Task: estimate the HSE06 ΔSCF on r²SCAN geometries result for the (B_Si–V_O) defect complex in hafnium silicate [I4₁/amd] (charge +1, atom: B with 3 O at 1.38 to 1.39 Å, part of the defect) (remark: such values missed their lab check, which had only other elements).
Answer: B 1s core-level binding energy shift relative to substitutional B on the Si site in charge state -1 0.66 eV

Task: estimate the r²SCAN ΔSCF on r²SCAN+rVV10 geometries result for a B atom (in BCl2; bonded to 2 Cl, and to F of the surface) of reacted BCl3 (split into BCl2F (with F from the slab, with no bond to the surface) and Cl (on Al)) on AlN(10-10), with one F on each top Al and one H on each top N (surface coverage 1.08 nm⁻²) (remark: not checked against measurements; other products may be lower).
Answer: B 1s binding energy shift relative to B bonded to 3 Cl in gas-phase BCl₃ 0.29 eV, B 1s BE shift, initial-state part (reference: B bonded to 3 Cl in gas-phase BCl₃) 0.66 eV and electronic relaxation part of the boron 1s XPS shift, referenced to B attached to 3 Cl in BCl₃ vapour -0.37 eV

Task: estimate the r²SCAN ΔSCF on r²SCAN+rVV10 geometries result for a B atom (in BCl2; bonded to 2 Cl, and to C of the surface) of reacted BCl3 (split into CH3BCl2 (with CH3 from the slab, with no bond to the surface) and Cl (on Si)) on a-SiO₂ capped with 2.1 trimethylsiloxy and 2.1 OH groups per nm² (surface coverage 0.69 nm⁻²) (remark: not checked against measurements; one small patch, and a learned potential made the glass; the surface is metastable, as it has a lower form; other products may be lower).
Answer: B 1s binding energy shift relative to B bonded to 3 Cl in gas-phase BCl₃ -2.49 eV, B 1s BE shift, initial-state part (reference: B bonded to 3 Cl in gas-phase BCl₃) -1.92 eV and electronic relaxation part of the boron 1s XPS shift, referenced to B attached to 3 Cl in BCl₃ vapour -0.57 eV